Compound	Symmetry	Case	Theory	Remark	Result
orthorhombic ZnGeN2	Pna21	-	DFT-r2SCAN	-	electron occupation of the 2p subshell per nitrogen atom 4.5; occupied N 2p band center relative to the valence band maximum -3.14 eV
orthorhombic La2Ni4Al5	Fmmm	-	DFT-r2SCAN	-	C11 177 GPa; C12 60.9 GPa; C13 80.4 GPa; C22 144 GPa; C23 76.7 GPa; C33 149 GPa
C8H12ClCu	P-1	-	r2SCAN+rVV10	-	C11 15.8 GPa; C12 5.3 GPa; C13 10.9 GPa; C22 23.6 GPa; C23 5.3 GPa; C33 15.2 GPa
La8RuGe2	C2/m	-	DFT-r2SCAN	-	volume 31 Å3/atom
monoclinic CsLiPu2F8	P2/m	-	DFT-r2SCAN	-	Pu spin moment magnitude (with SOC) 4.25 μ_B; total spin moment M_spin with spin–orbit coupling (SOC) 9.71 μB per formula unit
trigonal FeInIrO6	P-31c	-	r2SCAN+U	-	electron effective mass in the ab plane 0.94 m₀; electron effective mass along c 2.3 m₀
tetragonal ZnMnGa4Se8	P-4	-	r2SCAN+rVV10	-	shear modulus μ 25.1 GPa; Young's modulus E 63.4 GPa; transverse contraction ratio 0.26; crystal density 5.06 g/cc; modulus of hydrostatic compression 44.4 GPa; Ranganathan–Ostoja-Starzewski anisotropy index 0.92
orthorhombic TaMn2B4	Immm	-	DFT-r2SCAN	-	orbital-resolved DOS at EF for Ta 5d (eV⁻¹ per Ta atom) 0.32; orbital-resolved DOS at EF for Mn 3d (eV⁻¹ per Mn atom) 0.53; orbital-resolved DOS at EF for B 2p (eV⁻¹ per B atom) 0.064
tetragonal Ca2IrPtN	P4/mmm	-	DFT-r2SCAN	-	formation energy from the elements -0.8 eV/atom
monoclinic Sc4Cu2Ga5	P2/m	-	DFT-r2SCAN	-	bare plasma frequency ωpl 4.18 eV; rms Fermi velocity ⟨v_F²⟩^(1/2) 4.32 ×10⁵ m/s; ρλ 13.0 ×10⁻¹⁶ Ω m²; smallest intraband plasma frequency 3.39 eV; largest principal plasma frequency 5.13 eV; figure of merit ρλ along the optimal transport axis 9.27 ×10⁻¹⁶ Ω m²
rhombohedral HgTl2Te	R-3m	-	DFT-HSE06	-	calculated band gap 0.3 eV
monoclinic FrCl4	P21/c	-	r2SCAN+rVV10	-	average Bader volume of Fr 40.7 Å^3; average Bader volume of Cl 30.0 Å^3
trigonal TiV3Ga2C2	P3m1	-	DFT-r2SCAN	metallic, and in good metals electrons carry most of the heat	electron thermal conductivity ke at 300 K (WF law) 23 W/m-K; Pugh's ratio B/G 1.42; P-wave velocity VP 7.52 km/s; transverse wave speed cT 4.54 km/s; average sound speed v_avg 5.01 km/s; Debye temperature θD 649 K; glass limit of κ_lat 1.7 W/m-K
Ti12GaAl3	Pmmm	-	DFT-r2SCAN	-	orbital-resolved DOS at EF for Ti 3d (eV⁻¹ per Ti atom) 1.10; orbital-resolved DOS at EF for Ga 4s (eV⁻¹ per Ga atom) 0.021; orbital-resolved DOS at EF for Ga 4p (eV⁻¹ per Ga atom) 0.28; orbital-resolved DOS at EF for Al 3p (eV⁻¹ per Al atom) 0.29
orthorhombic K2MoBr4F2	Fmmm	-	r2SCAN+U+rVV10	-	electron density-of-states effective mass 5.3 m₀; effective density of states for electrons at T = 300 K 3.1e+20 per cm³; energy distance to the next-lowest conduction band with the same spin orientation 1.09 eV; hole effective mass mh* 12 m₀; valence-band density-of-states effective mass 7.5 m₀; valence band effective density of states Nv at 300 K 5.2e+20 per cm³
tetragonal MgCo2Si	P4/mmm	-	DFT-r2SCAN	-	R(450 nm) 45 %; R(550 nm) 55 %; R(633 nm) 57 %; R(650 nm) 57 %
Gd3N2S	P-3m1	-	DFT-r2SCAN	-	density of states at the Fermi level 0.19 per eV per atom
Ag2GaAlO4	P-3m1	-	r2SCAN shifted to the HSE06 gap	-	calculated onset–gap separation (E_onset − E_gap) 1.92 eV; threshold energy for direct absorption of 10 per micrometer 4.43 eV; α_direct at λ = 589 nm 0.00 per μm; η_max of an ideal 0.5 μm thick solar cell (direct transitions only) 0.0 %
monoclinic ZrSn2F8	C2/m	119Sn Mössbauer effect	r2SCAN+rVV10	-	isomeric shift of Sn referred to CaSnO3 or SnO2 4.31 mm/s; nuclear quadrupole splitting of Sn 1.36 mm/s; electric field gradient Vzz at Sn -15.8 ×10²¹ V/m²; electric field gradient asymmetry η at the tin nucleus 0.49
monoclinic CsCr5Se8	C2/m	-	DFT-r2SCAN	-	electric field gradient Vzz at Cs 9.20 ×10²¹ V/m²; electric field gradient asymmetry η at the cesium nucleus 0.56; Cs quadrupolar coupling constant CQ (absolute value) 0.763 MHz; maximum cesium nuclear quadrupole resonance (NQR) frequency 0.158 MHz
TlNpTaO6	Imma	-	r2SCAN shifted to the HSE06 gap	-	long-wavelength index of refraction 2.13; high-frequency dielectric constant 4.53; 589 nm refractive index 2.20; optical anisotropy Δn in the long-wavelength limit 0.013; Δn at 589 nm 0.021; Abbe number Vd 20
AgNiTe4	P2/m	-	r2SCAN+rVV10	-	NN Ni–Te separation 2.57 Å; NN Ag–Te separation 2.81 Å
orthorhombic MnNiAs	Pnma	-	DFT-r2SCAN	-	resistivity × MFP, worst axis 48.6 ×10⁻¹⁶ Ω m²; transport spin polarization Pt 94 %
orthorhombic Ba2CaPt	Pnna	-	DFT-r2SCAN	-	electric field gradient Vzz at Ba 5.09 ×10²¹ V/m²; electric field gradient asymmetry η at the barium nucleus 0.39; Ba quadrupolar coupling constant CQ (absolute value) 29.1 MHz; maximum barium nuclear quadrupole resonance (NQR) frequency 14.9 MHz; electric field gradient Vzz at Ca -3.57 ×10²¹ V/m²; electric field gradient asymmetry η at the calcium nucleus 0.14